DFT results

formula & symmetry & case & method & result \\
\hline
Nb$_{2}$Te$_{3}$(40-1) surface & C2/m & Te termination above Nb, Te, Te and Nb & r2SCAN+rVV10 & electron work function 4.76 eV \\
YSeO$_{4}$F & C2/m & neutral V$_{Se}$, under selenium-rich conditions & DFT-r2SCAN & formation energy E$_{f}$ 6.02 eV \\